Relaxed structures from a DFT study of Na at the coincidence interface of Cu(111) with Ru(0001)

They can include metastable forms and reference structures, such as a clean host or a free molecule. Learned potentials proposed many of the starting structures, and made any amorphous part.

A periodic cell (Cu90NaRu48), relaxed in r2SCAN with the first 25 atoms held:
139
Lattice="8.8487 2.1895 0 -6.3205 6.5684 0 0 0 23.3596" pbc="T T T"
Ru 1.865 1.82 19.224
Ru -0.64 2.51 19.224
Ru 6.286 2.876 19.211
Ru 3.736 3.631 19.201
Ru 1.248 4.398 19.211
Ru -1.245 5.075 19.206
Ru 5.706 5.415 19.201
Ru -3.764 5.81 19.211
Ru 3.176 6.228 19.201
Ru -6.305 6.564 19.224
Ru 0.625 6.946 19.206
Ru -1.931 7.631 19.206
Cu 0.414 1.442 21.442
Cu 3.009 1.428 21.478
Cu 5.542 1.465 21.459
Cu 1.751 3.516 21.503
Cu -0.872 3.696 21.478
Cu 6.797 3.752 21.503
Cu 0.398 5.747 21.459
Cu -4.779 5.815 21.503
Cu -2.171 5.871 21.459
Cu 1.633 7.959 21.478
Cu 4.341 3.645 21.597
Cu -3.459 3.742 21.597
Cu 2.886 5.696 21.597
Cu 1.684 0.738 0.171
Cu -2.119 2.927 0.218
Cu 0.394 2.898 0.172
Cu 2.964 2.901 0.214
Cu 5.527 2.897 0.226
Cu 8.019 2.893 0.171
Cu -3.394 5.145 0.228
Cu -0.877 5.104 0.189
Cu 1.643 5.055 0.23
Cu -2.091 7.304 0.187
Cu 0.422 7.257 0.187
Cu 2.93 7.269 0.216
Cu 4.207 5.096 0.272
Cu 1.676 2.185 2.249
Cu -5.89 6.56 2.248
Cu -0.849 2.17 2.252
Cu 4.227 2.186 2.258
Cu 6.76 2.165 2.256
Cu -2.119 4.373 2.271
Cu 0.396 4.357 2.265
Cu 2.937 4.357 2.279
Cu 5.477 4.366 2.28
Cu 1.683 6.545 2.265
Cu -3.367 6.58 2.257
Cu -0.844 6.557 2.254
Cu 4.212 6.565 2.284
Cu 0.424 1.452 4.312
Cu 2.965 1.469 4.298
Cu 5.491 1.451 4.314
Cu -3.372 3.643 4.34
Cu -0.849 3.631 4.33
Cu 1.671 3.635 4.329
Cu 4.213 3.642 4.332
Cu 6.736 3.641 4.307
Cu -4.623 5.839 4.316
Cu -2.105 5.832 4.32
Cu 0.42 5.826 4.32
Cu 2.95 5.813 4.313
Cu 1.7 8.016 4.308
Cu 1.731 0.751 6.34
Cu 7.989 2.925 6.344
Cu 2.975 7.26 6.335
Cu -2.112 2.903 6.393
Cu 0.414 2.891 6.411
Cu 2.942 2.929 6.386
Cu 5.474 2.912 6.38
Cu -3.371 5.11 6.398
Cu -0.838 5.095 6.371
Cu 1.685 5.094 6.38
Cu 4.219 5.096 6.4
Cu -2.087 7.303 6.362
Cu 0.457 7.305 6.374
Cu 4.159 2.205 8.428
Cu -2.083 4.352 8.437
Cu 0.428 4.38 8.449
Cu 1.705 6.53 8.419
Cu -3.269 6.557 8.439
Cu -0.802 6.567 8.389
Cu -0.877 2.221 8.494
Cu 6.674 2.182 8.45
Cu 1.699 2.271 8.489
Cu 5.475 4.339 8.475
Cu 2.965 4.415 8.479
Cu 4.299 6.501 8.485
Na -5.857 6.559 8.522
Cu 5.324 1.461 10.444
Cu -1.983 5.742 10.44
Cu 0.493 5.963 10.445
Cu 2.866 1.351 10.507
Cu -0.695 3.672 10.542
Cu 6.696 3.671 10.549
Cu -3.286 3.59 10.584
Cu 4.146 3.64 10.572
Cu 1.738 3.712 10.567
Cu -4.492 5.741 10.627
Cu 2.978 5.946 10.569
Cu 1.546 8.139 10.611
Cu 0.414 1.496 10.653
Ru 1.468 0.369 12.821
Ru 3.398 2.188 12.822
Ru 0.827 2.888 12.833
Ru 7.815 3.242 12.82
Ru -1.715 3.625 12.832
Ru 5.294 4.001 12.829
Ru 2.739 4.692 12.828
Ru 0.186 5.408 12.836
Ru -2.347 6.212 12.838
Ru 4.611 6.545 12.849
Ru 2.12 7.233 12.842
Ru -0.378 7.998 12.842
Ru 1.897 1.806 14.943
Ru -0.64 2.529 14.947
Ru 6.318 2.897 14.941
Ru 1.263 4.354 14.942
Ru -1.277 5.084 14.921
Ru -3.798 5.815 14.944
Ru 0.634 6.902 14.927
Ru -1.898 7.647 14.92
Ru 2.529 8.73 14.947
Ru 3.791 3.632 14.958
Ru 5.678 5.445 14.963
Ru 3.163 6.173 14.972
Ru 3.365 2.166 17.1
Ru 0.835 2.902 17.1
Ru 7.788 3.257 17.101
Ru -1.687 3.627 17.101
Ru 5.258 3.983 17.118
Ru 2.728 4.729 17.117
Ru 0.2 5.457 17.078
Ru -2.314 6.184 17.08
Ru 4.64 6.548 17.121
Ru -4.844 6.913 17.102
Ru 2.1 7.28 17.102
Ru -0.429 7.999 17.079

A periodic cell (Cu90NaRu48), relaxed in r2SCAN with the first 25 atoms held:
139
Lattice="8.8487 2.1895 0 -6.3205 6.5684 0 0 0 23.3596" pbc="T T T"
Ru 1.865 1.82 19.224
Ru -0.64 2.51 19.224
Ru 6.286 2.876 19.211
Ru 3.736 3.631 19.201
Ru 1.248 4.398 19.211
Ru -1.245 5.075 19.206
Ru 5.706 5.415 19.201
Ru -3.764 5.81 19.211
Ru 3.176 6.228 19.201
Ru -6.305 6.564 19.224
Ru 0.625 6.946 19.206
Ru -1.931 7.631 19.206
Cu 0.414 1.442 21.442
Cu 3.009 1.428 21.478
Cu 5.542 1.465 21.459
Cu 1.751 3.516 21.503
Cu -0.872 3.696 21.478
Cu 6.797 3.752 21.503
Cu 0.398 5.747 21.459
Cu -4.779 5.815 21.503
Cu -2.171 5.871 21.459
Cu 1.633 7.959 21.478
Cu 4.341 3.645 21.597
Cu -3.459 3.742 21.597
Cu 2.886 5.696 21.597
Cu 1.693 0.744 0.168
Cu -2.108 2.93 0.217
Cu 0.405 2.903 0.172
Cu 2.975 2.907 0.217
Cu 5.536 2.901 0.231
Cu 8.029 2.895 0.173
Cu -0.865 5.11 0.186
Cu 1.656 5.06 0.231
Cu -3.381 5.151 0.224
Cu -2.079 7.311 0.186
Cu 0.434 7.261 0.188
Cu 2.943 7.271 0.214
Cu 4.221 5.099 0.276
Cu 1.696 2.194 2.25
Cu -5.869 6.562 2.246
Cu -0.821 6.568 2.25
Cu -0.829 2.174 2.252
Cu 4.243 2.193 2.27
Cu 6.781 2.172 2.264
Cu -2.096 4.381 2.264
Cu 0.418 4.366 2.259
Cu 2.963 4.37 2.286
Cu 5.505 4.369 2.291
Cu -3.352 6.594 2.252
Cu 1.708 6.554 2.265
Cu 4.243 6.576 2.279
Cu 0.454 1.446 4.303
Cu 2.977 1.48 4.321
Cu 5.518 1.461 4.32
Cu -3.327 3.647 4.338
Cu -0.817 3.641 4.314
Cu 6.782 3.639 4.336
Cu 1.709 3.654 4.32
Cu 4.247 3.651 4.344
Cu 0.454 5.84 4.306
Cu -4.592 5.85 4.322
Cu -2.087 5.855 4.292
Cu 3.006 5.85 4.313
Cu 1.73 8.023 4.324
Cu 0.461 2.889 6.346
Cu -0.832 5.13 6.317
Cu 1.77 5.149 6.332
Cu 1.743 0.742 6.39
Cu -2.04 2.91 6.408
Cu 5.524 2.92 6.39
Cu 8.065 2.909 6.399
Cu 2.966 2.954 6.404
Cu -3.32 5.112 6.379
Cu 4.278 5.117 6.401
Cu -2.073 7.323 6.359
Cu 0.481 7.291 6.38
Cu 3.025 7.317 6.388
Cu 4.223 2.23 8.427
Cu 6.786 2.198 8.445
Cu -2.101 4.332 8.44
Cu -3.289 6.535 8.441
Cu -0.82 6.651 8.387
Cu -0.8 2.127 8.501
Cu 1.775 2.156 8.486
Na 0.492 4.429 8.487
Cu 3.069 4.426 8.482
Cu 5.541 4.366 8.478
Cu -5.788 6.603 8.483
Cu 4.281 6.573 8.475
Cu 1.809 6.686 8.452
Cu 5.432 1.514 10.426
Cu -1.889 5.745 10.432
Cu 2.989 1.315 10.523
Cu 0.574 6.102 10.535
Cu 1.737 8.209 10.534
Cu 0.513 1.488 10.583
Cu -3.248 3.628 10.582
Cu -0.663 3.628 10.626
Cu 1.832 3.644 10.621
Cu 4.211 3.644 10.566
Cu 6.734 3.694 10.561
Cu -4.519 5.773 10.557
Cu 3.026 5.905 10.573
Ru 3.383 2.192 12.829
Ru 0.814 2.878 12.827
Ru 7.816 3.246 12.814
Ru 5.291 3.996 12.835
Ru 2.735 4.694 12.839
Ru 0.17 5.391 12.842
Ru -2.357 6.21 12.832
Ru 4.6 6.55 12.832
Ru -4.858 6.926 12.813
Ru 2.1 7.23 12.824
Ru -0.393 7.994 12.842
Ru -1.734 3.627 12.858
Ru 1.889 1.802 14.942
Ru 6.313 2.893 14.935
Ru 1.257 4.351 14.946
Ru -1.284 5.083 14.933
Ru -3.805 5.813 14.943
Ru 0.629 6.901 14.924
Ru -1.904 7.644 14.917
Ru 2.523 8.726 14.941
Ru -0.647 2.525 14.952
Ru 3.784 3.632 14.959
Ru 5.669 5.445 14.966
Ru 3.155 6.175 14.967
Ru 3.362 2.165 17.1
Ru 0.832 2.901 17.1
Ru 7.785 3.255 17.1
Ru -1.691 3.626 17.102
Ru 5.256 3.982 17.118
Ru 2.726 4.729 17.118
Ru 0.197 5.458 17.079
Ru -2.319 6.185 17.08
Ru 4.636 6.548 17.12
Ru -4.848 6.912 17.101
Ru 2.096 7.279 17.101
Ru -0.433 7.998 17.081

A periodic cell (Cu90NaRu48), relaxed in r2SCAN with the first 25 atoms held:
139
Lattice="8.8487 2.1895 0 -6.3205 6.5684 0 0 0 23.3596" pbc="T T T"
Ru 1.865 1.82 19.224
Ru -0.64 2.51 19.224
Ru 6.286 2.876 19.211
Ru 3.736 3.631 19.201
Ru 1.248 4.398 19.211
Ru -1.245 5.075 19.206
Ru 5.706 5.415 19.201
Ru -3.764 5.81 19.211
Ru 3.176 6.228 19.201
Ru -6.305 6.564 19.224
Ru 0.625 6.946 19.206
Ru -1.931 7.631 19.206
Cu 0.414 1.442 21.442
Cu 3.009 1.428 21.478
Cu 5.542 1.465 21.459
Cu 1.751 3.516 21.503
Cu -0.872 3.696 21.478
Cu 6.797 3.752 21.503
Cu 0.398 5.747 21.459
Cu -4.779 5.815 21.503
Cu -2.171 5.871 21.459
Cu 1.633 7.959 21.478
Cu 4.341 3.645 21.597
Cu -3.459 3.742 21.597
Cu 2.886 5.696 21.597
Cu 1.687 0.74 0.168
Cu -2.12 2.924 0.217
Cu 0.394 2.898 0.168
Cu 2.966 2.904 0.218
Cu 5.527 2.896 0.229
Cu 8.02 2.888 0.168
Cu -3.394 5.145 0.229
Cu -0.877 5.103 0.185
Cu 1.646 5.054 0.23
Cu -2.089 7.305 0.185
Cu 0.424 7.255 0.186
Cu 2.934 7.266 0.218
Cu 4.21 5.095 0.279
Cu -0.848 2.157 2.244
Cu 1.673 2.19 2.244
Cu -5.879 6.56 2.244
Cu -0.841 6.555 2.246
Cu 4.224 2.185 2.264
Cu 6.764 2.16 2.256
Cu -2.119 4.368 2.264
Cu 0.397 4.355 2.257
Cu 2.941 4.363 2.293
Cu 5.484 4.359 2.292
Cu 1.69 6.542 2.264
Cu -3.366 6.581 2.256
Cu 4.216 6.563 2.293
Cu 0.429 1.448 4.317
Cu 5.488 1.448 4.303
Cu 2.936 1.474 4.295
Cu -3.364 3.633 4.345
Cu -0.849 3.605 4.297
Cu 1.675 3.647 4.333
Cu 4.217 3.639 4.346
Cu 6.749 3.617 4.332
Cu -4.611 5.837 4.331
Cu -2.102 5.828 4.303
Cu 0.427 5.824 4.303
Cu 2.959 5.829 4.346
Cu 1.727 8.021 4.295
Cu -0.832 5.041 6.305
Cu -2.141 7.317 6.304
Cu 0.486 7.316 6.304
Cu 1.695 0.732 6.39
Cu -2.102 2.87 6.394
Cu 0.425 2.898 6.393
Cu 2.932 2.935 6.392
Cu 5.478 2.882 6.403
Cu 8.034 2.907 6.392
Cu -3.328 5.099 6.402
Cu 1.681 5.123 6.404
Cu 4.226 5.097 6.41
Cu 3.001 7.3 6.394
Cu 4.139 2.238 8.444
Cu 6.774 2.253 8.447
Cu -2.093 4.262 8.448
Cu -3.42 6.531 8.443
Na -0.821 6.561 8.393
Cu 1.802 6.609 8.449
Cu -0.809 2.177 8.492
Cu 1.691 2.167 8.489
Cu 0.493 4.323 8.451
Cu 5.46 4.336 8.482
Cu 2.953 4.415 8.482
Cu 4.278 6.543 8.481
Cu -5.884 6.575 8.49
Cu 2.922 1.31 10.519
Cu 5.363 1.511 10.489
Cu -0.681 3.672 10.531
Cu -2.05 5.693 10.495
Cu 0.558 5.932 10.503
Cu 1.613 8.135 10.527
Cu 0.439 1.45 10.597
Cu -3.306 3.587 10.579
Cu 4.152 3.634 10.576
Cu 1.757 3.661 10.56
Cu 6.707 3.683 10.559
Cu -4.615 5.766 10.557
Cu 3.002 5.897 10.583
Ru 1.472 0.364 12.815
Ru 3.395 2.19 12.825
Ru 0.82 2.88 12.815
Ru 7.818 3.244 12.814
Ru -1.721 3.63 12.826
Ru 5.294 3.999 12.831
Ru 2.734 4.689 12.831
Ru 4.608 6.558 12.832
Ru 2.111 7.235 12.825
Ru 0.177 5.404 12.857
Ru -2.345 6.221 12.86
Ru -0.374 7.996 12.858
Ru 1.894 1.807 14.941
Ru -0.642 2.529 14.941
Ru 6.318 2.899 14.94
Ru 1.263 4.352 14.943
Ru -1.28 5.081 14.932
Ru -3.802 5.815 14.944
Ru 0.636 6.902 14.932
Ru -1.898 7.651 14.93
Ru 2.528 8.729 14.943
Ru 3.789 3.633 14.959
Ru 5.676 5.447 14.96
Ru 3.161 6.175 14.963
Ru 3.364 2.167 17.1
Ru 0.833 2.902 17.099
Ru 7.788 3.257 17.099
Ru -1.689 3.626 17.1
Ru 5.258 3.984 17.118
Ru 2.728 4.73 17.118
Ru 0.2 5.458 17.081
Ru -2.316 6.185 17.082
Ru 4.639 6.548 17.119
Ru -4.845 6.914 17.101
Ru 2.101 7.28 17.101
Ru -0.429 8 17.082

A slab (Cu91NaRu48), relaxed in r2SCAN with the first 25 atoms held:
140
Lattice="8.8487 2.1895 0 -6.3205 6.5684 0 0 0 34.05" pbc="T T F"
Ru 1.866 1.82 12.896
Ru -0.639 2.51 12.896
Ru 6.286 2.876 12.884
Ru 3.737 3.631 12.874
Ru 1.248 4.398 12.884
Ru -1.245 5.075 12.879
Ru 5.706 5.415 12.874
Ru -3.764 5.81 12.884
Ru 3.176 6.228 12.874
Ru -6.305 6.564 12.896
Ru 0.625 6.947 12.879
Ru -1.93 7.631 12.879
Cu 0.414 1.442 15.114
Cu 5.542 1.466 15.132
Cu 0.399 5.747 15.132
Cu -2.17 5.871 15.132
Cu 3.009 1.429 15.15
Cu 1.751 3.516 15.176
Cu -0.872 3.696 15.15
Cu 6.798 3.752 15.176
Cu -4.779 5.815 15.176
Cu 1.633 7.959 15.15
Cu 4.342 3.646 15.269
Cu -3.458 3.742 15.269
Cu 2.887 5.697 15.269
Ru 3.357 2.174 6.508
Ru 0.828 2.9 6.508
Ru 7.784 3.263 6.508
Ru -1.699 3.627 6.508
Ru 5.254 3.995 6.511
Ru 2.727 4.726 6.511
Ru 0.198 5.454 6.504
Ru -2.33 6.186 6.505
Ru 4.624 6.55 6.511
Ru -4.856 6.917 6.508
Ru 2.098 7.28 6.508
Ru -0.433 8.009 6.505
Ru 1.885 1.807 8.612
Ru -0.643 2.535 8.613
Ru 6.309 2.902 8.607
Ru 3.78 3.632 8.605
Ru 1.255 4.361 8.606
Ru -1.275 5.088 8.599
Ru 5.677 5.453 8.605
Ru -3.803 5.819 8.606
Ru 3.152 6.186 8.604
Ru 0.624 6.916 8.599
Ru -1.909 7.646 8.6
Ru 2.519 8.74 8.612
Ru 3.361 2.171 10.775
Ru 0.833 2.907 10.78
Ru 7.785 3.262 10.781
Ru -1.691 3.63 10.775
Ru 5.255 3.99 10.788
Ru 2.728 4.734 10.787
Ru 0.201 5.462 10.753
Ru -2.318 6.185 10.753
Ru 4.636 6.55 10.787
Ru -4.848 6.915 10.78
Ru 2.1 7.283 10.775
Ru -0.432 8.005 10.754
Cu 1.681 0.729 17.213
Cu 0.393 2.889 17.213
Cu 8.015 2.883 17.213
Cu -0.877 5.095 17.229
Cu 0.419 7.249 17.228
Cu -2.094 7.296 17.23
Cu -2.122 2.916 17.258
Cu 2.962 2.894 17.258
Cu 5.52 2.887 17.27
Cu 1.644 5.047 17.269
Cu -3.396 5.136 17.271
Cu 4.206 5.087 17.314
Cu 2.929 7.26 17.257
Cu 6.749 2.148 19.309
Cu -0.855 2.153 19.299
Cu 1.671 2.17 19.301
Cu 4.212 2.167 19.318
Cu 0.394 4.344 19.309
Cu 5.474 4.348 19.332
Cu -2.125 4.358 19.315
Cu 2.933 4.35 19.332
Cu -5.901 6.544 19.299
Cu -0.852 6.541 19.304
Cu 1.675 6.532 19.313
Cu -3.379 6.565 19.312
Cu 4.204 6.551 19.332
Cu 0.409 1.426 21.37
Cu 2.935 1.433 21.383
Cu 5.466 1.423 21.377
Cu -3.386 3.618 21.382
Cu -0.859 3.612 21.37
Cu 1.669 3.617 21.381
Cu 4.199 3.615 21.387
Cu 6.731 3.608 21.374
Cu -4.648 5.814 21.381
Cu -2.121 5.81 21.376
Cu 0.408 5.803 21.375
Cu 2.935 5.808 21.387
Cu 1.677 7.991 21.375
Cu -2.124 2.883 23.427
Cu 0.408 2.885 23.436
Cu 5.461 2.879 23.439
Cu 7.99 2.88 23.435
Cu -3.391 5.079 23.439
Cu -0.857 5.075 23.435
Cu 1.672 5.076 23.45
Cu 4.194 5.077 23.444
Cu 0.405 7.258 23.445
Cu 2.93 7.268 23.45
Cu 1.668 0.698 23.451
Cu 2.933 2.886 23.456
Cu -2.124 7.264 23.451
Cu -0.861 2.146 25.476
Cu 1.663 2.148 25.515
Cu 4.196 2.148 25.515
Cu 6.721 2.141 25.495
Cu -2.127 4.338 25.476
Cu 0.406 4.337 25.495
Cu 2.935 4.338 25.517
Cu 5.457 4.335 25.478
Cu -5.922 6.531 25.515
Cu -3.391 6.525 25.514
Cu -0.864 6.521 25.512
Cu 1.666 6.526 25.515
Cu 4.191 6.531 25.498
Cu -3.393 3.605 27.515
Cu -0.86 3.604 27.515
Cu 6.722 3.6 27.517
Cu 0.389 1.422 27.567
Cu 2.93 1.414 27.557
Cu 5.459 1.412 27.558
Cu 1.666 3.604 27.56
Cu 4.207 3.61 27.569
Cu -4.656 5.793 27.56
Cu -2.127 5.777 27.566
Cu 0.401 5.787 27.559
Cu 2.934 5.795 27.562
Cu 1.661 7.985 27.56
Na -2.136 2.882 29.969

A slab (Cu91NaRu48), relaxed in r2SCAN with the first 25 atoms held:
140
Lattice="8.8487 2.1895 0 -6.3205 6.5684 0 0 0 34.05" pbc="T T F"
Ru 1.866 1.82 12.896
Ru -0.639 2.51 12.896
Ru 6.286 2.876 12.884
Ru 3.737 3.631 12.874
Ru 1.248 4.398 12.884
Ru -1.245 5.075 12.879
Ru 5.706 5.415 12.874
Ru -3.764 5.81 12.884
Ru 3.176 6.228 12.874
Ru -6.305 6.564 12.896
Ru 0.625 6.947 12.879
Ru -1.93 7.631 12.879
Cu 0.414 1.442 15.114
Cu 5.542 1.466 15.132
Cu 0.399 5.747 15.132
Cu -2.17 5.871 15.132
Cu 3.009 1.429 15.15
Cu 1.751 3.516 15.176
Cu -0.872 3.696 15.15
Cu 6.798 3.752 15.176
Cu -4.779 5.815 15.176
Cu 1.633 7.959 15.15
Cu 4.342 3.646 15.269
Cu -3.458 3.742 15.269
Cu 2.887 5.697 15.269
Ru 3.357 2.174 6.508
Ru 0.827 2.9 6.508
Ru 7.784 3.263 6.508
Ru -1.699 3.627 6.508
Ru 5.254 3.995 6.511
Ru 2.727 4.726 6.511
Ru 0.198 5.454 6.504
Ru -2.33 6.186 6.505
Ru 4.624 6.55 6.511
Ru -4.856 6.917 6.508
Ru 2.098 7.28 6.508
Ru -0.433 8.009 6.505
Ru 1.885 1.807 8.612
Ru -0.643 2.535 8.613
Ru 6.309 2.902 8.607
Ru 3.78 3.632 8.605
Ru 1.255 4.361 8.606
Ru -1.275 5.088 8.599
Ru 5.677 5.453 8.605
Ru -3.803 5.819 8.606
Ru 3.152 6.186 8.604
Ru 0.624 6.916 8.599
Ru -1.909 7.646 8.6
Ru 2.519 8.74 8.613
Ru 3.361 2.171 10.775
Ru 0.833 2.907 10.78
Ru 7.785 3.262 10.781
Ru -1.691 3.63 10.775
Ru 5.255 3.99 10.788
Ru 2.728 4.734 10.787
Ru 0.201 5.462 10.753
Ru -2.319 6.185 10.753
Ru 4.636 6.55 10.787
Ru -4.848 6.915 10.78
Ru 2.1 7.283 10.775
Ru -0.432 8.005 10.754
Cu 1.681 0.729 17.212
Cu 0.392 2.889 17.213
Cu 8.015 2.883 17.213
Cu -0.878 5.096 17.229
Cu 0.42 7.249 17.229
Cu -2.094 7.296 17.229
Cu -2.122 2.916 17.258
Cu 2.962 2.894 17.258
Cu 5.521 2.888 17.271
Cu 1.644 5.047 17.27
Cu -3.395 5.136 17.27
Cu 4.207 5.087 17.315
Cu 2.93 7.26 17.257
Cu 6.75 2.15 19.312
Cu -0.856 2.153 19.299
Cu 1.669 2.17 19.298
Cu 4.213 2.169 19.317
Cu 0.392 4.344 19.307
Cu 2.934 4.35 19.332
Cu 5.475 4.348 19.335
Cu -2.126 4.358 19.315
Cu -5.9 6.542 19.298
Cu -0.853 6.543 19.304
Cu 1.677 6.532 19.314
Cu -3.379 6.565 19.31
Cu 4.206 6.551 19.332
Cu 0.408 1.422 21.367
Cu 2.934 1.434 21.377
Cu 5.466 1.427 21.378
Cu -3.383 3.617 21.389
Cu -0.862 3.611 21.37
Cu 1.667 3.615 21.374
Cu 4.202 3.617 21.391
Cu 6.732 3.609 21.383
Cu -4.645 5.811 21.382
Cu -2.124 5.811 21.374
Cu 0.406 5.805 21.37
Cu 2.94 5.807 21.386
Cu 1.679 7.991 21.377
Cu 1.668 0.695 23.446
Cu -2.123 2.882 23.445
Cu 0.403 2.878 23.426
Cu 2.932 2.887 23.445
Cu 7.992 2.878 23.445
Cu -0.864 5.075 23.425
Cu 1.672 5.076 23.43
Cu -2.128 7.268 23.444
Cu 0.405 7.264 23.439
Cu 5.462 2.884 23.454
Cu -3.389 5.078 23.45
Cu 4.202 5.077 23.454
Cu 2.938 7.265 23.451
Cu -0.859 2.142 25.494
Cu 1.663 2.145 25.495
Cu 4.191 2.149 25.512
Cu 6.723 2.143 25.511
Cu -2.127 4.339 25.495
Cu 0.401 4.336 25.46
Cu 2.932 4.341 25.497
Cu 5.462 4.337 25.516
Cu -5.918 6.527 25.517
Cu -3.389 6.527 25.516
Cu -0.867 6.526 25.491
Cu 1.67 6.526 25.494
Cu 4.194 6.526 25.52
Cu -0.863 3.602 27.516
Cu 1.666 3.603 27.518
Cu 0.401 5.794 27.513
Cu 0.402 1.425 27.568
Cu 2.927 1.415 27.559
Cu 5.458 1.409 27.555
Cu -3.387 3.605 27.562
Cu 4.191 3.605 27.558
Cu 6.726 3.604 27.558
Cu -4.654 5.793 27.562
Cu -2.116 5.787 27.566
Cu 2.92 5.787 27.569
Cu 1.667 7.978 27.559
Na 0.39 4.35 29.968

A slab (Cu91NaRu48), relaxed in r2SCAN with the first 25 atoms held:
140
Lattice="8.8487 2.1895 0 -6.3205 6.5684 0 0 0 34.05" pbc="T T F"
Ru 1.866 1.82 12.896
Ru -0.639 2.51 12.896
Ru 6.286 2.876 12.884
Ru 3.737 3.631 12.874
Ru 1.248 4.398 12.884
Ru -1.245 5.075 12.879
Ru 5.706 5.415 12.874
Ru -3.764 5.81 12.884
Ru 3.176 6.228 12.874
Ru -6.305 6.564 12.896
Ru 0.625 6.947 12.879
Ru -1.93 7.631 12.879
Cu 0.414 1.442 15.114
Cu 5.542 1.466 15.132
Cu 0.399 5.747 15.132
Cu -2.17 5.871 15.132
Cu 3.009 1.429 15.15
Cu 1.751 3.516 15.176
Cu -0.872 3.696 15.15
Cu 6.798 3.752 15.176
Cu -4.779 5.815 15.176
Cu 1.633 7.959 15.15
Cu 4.342 3.646 15.269
Cu -3.458 3.742 15.269
Cu 2.887 5.697 15.269
Na 3.579 7.65 3.885
Ru 3.354 2.174 6.503
Ru 0.83 2.899 6.503
Ru 7.79 3.258 6.497
Ru -1.7 3.625 6.503
Ru 5.256 3.997 6.505
Ru 2.73 4.733 6.501
Ru 0.199 5.457 6.499
Ru -2.336 6.184 6.495
Ru 4.632 6.543 6.517
Ru -4.853 6.927 6.513
Ru 2.089 7.278 6.513
Ru -0.432 8.007 6.5
Ru 1.886 1.811 8.619
Ru -0.643 2.535 8.61
Ru 6.308 2.902 8.604
Ru 3.78 3.632 8.602
Ru 1.254 4.361 8.603
Ru -1.274 5.087 8.596
Ru 5.68 5.45 8.611
Ru -3.801 5.82 8.612
Ru 3.151 6.184 8.611
Ru 0.621 6.916 8.605
Ru -1.908 7.647 8.597
Ru 2.518 8.742 8.618
Ru 3.362 2.171 10.774
Ru 0.832 2.908 10.778
Ru 7.783 3.263 10.778
Ru -1.69 3.631 10.774
Ru 5.254 3.989 10.787
Ru 2.727 4.732 10.784
Ru 0.201 5.461 10.751
Ru -2.317 6.186 10.75
Ru 4.636 6.55 10.785
Ru -4.848 6.916 10.778
Ru 2.1 7.283 10.773
Ru -0.433 8.006 10.752
Cu 1.681 0.729 17.213
Cu 0.393 2.889 17.213
Cu 8.015 2.883 17.213
Cu -0.878 5.095 17.229
Cu 0.42 7.249 17.229
Cu -2.094 7.295 17.229
Cu -2.122 2.916 17.258
Cu 2.962 2.894 17.258
Cu 5.521 2.888 17.27
Cu 1.644 5.047 17.27
Cu -3.395 5.136 17.271
Cu 4.206 5.087 17.314
Cu 2.929 7.26 17.258
Cu 6.75 2.15 19.31
Cu -0.855 2.154 19.299
Cu 1.67 2.17 19.299
Cu 4.213 2.168 19.315
Cu 0.392 4.344 19.309
Cu 2.933 4.349 19.332
Cu 5.475 4.348 19.333
Cu -2.125 4.357 19.316
Cu -5.899 6.544 19.299
Cu -0.852 6.542 19.304
Cu 1.676 6.532 19.315
Cu 4.205 6.55 19.333
Cu -3.378 6.564 19.31
Cu 0.409 1.426 21.369
Cu 2.936 1.434 21.375
Cu 5.468 1.426 21.375
Cu -3.383 3.616 21.387
Cu -0.861 3.612 21.375
Cu 1.666 3.616 21.378
Cu 4.201 3.617 21.387
Cu 6.733 3.611 21.379
Cu -4.645 5.811 21.379
Cu -2.12 5.809 21.375
Cu 0.406 5.804 21.375
Cu 2.937 5.806 21.387
Cu 1.679 7.993 21.375
Cu 1.67 0.698 23.44
Cu -2.123 2.883 23.444
Cu 0.404 2.884 23.44
Cu 2.932 2.886 23.444
Cu 5.463 2.884 23.443
Cu 7.992 2.884 23.44
Cu -3.386 5.076 23.443
Cu -0.86 5.074 23.439
Cu 1.668 5.074 23.443
Cu 4.198 5.075 23.448
Cu -2.123 7.265 23.439
Cu 0.407 7.263 23.439
Cu 2.935 7.265 23.444
Cu -0.861 2.147 25.499
Cu 1.666 2.148 25.499
Cu 4.195 2.147 25.499
Cu 6.724 2.147 25.498
Cu -2.125 4.337 25.499
Cu 0.402 4.336 25.498
Cu 2.93 4.337 25.502
Cu 5.459 4.336 25.502
Cu -5.917 6.527 25.499
Cu -3.389 6.527 25.498
Cu -0.861 6.526 25.496
Cu 1.667 6.526 25.499
Cu 4.196 6.527 25.502
Cu 0.403 1.415 27.541
Cu 2.931 1.415 27.541
Cu 5.46 1.414 27.54
Cu -3.389 3.604 27.543
Cu -0.861 3.604 27.541
Cu 1.666 3.604 27.542
Cu 4.195 3.604 27.543
Cu 6.724 3.603 27.542
Cu -4.653 5.794 27.542
Cu -2.125 5.794 27.54
Cu 0.403 5.793 27.54
Cu 2.931 5.794 27.543
Cu 1.667 7.983 27.541
